[HSE06] Ge₂SeCl₂ (R3m, No. 160): HSE06 conduction-band complexity factor = 1.1, smallest principal electron effective mass (HSE06) = 0.31 m₀, HSE06 electron effective mass along the heaviest direction = 1.10 m₀, smallest HSE06 direct gap between the first and second conduction bands near the band edge = 0.73 eV, assured N_v*K* for electrons (HSE06) = 1.1, assured m*_DOS,e (HSE06) = 0.44 m₀
[r2SCAN] Au₂Cd₃(1 1 0) surface (Cmcm, No. 63): surface energy = 0.6 J/m²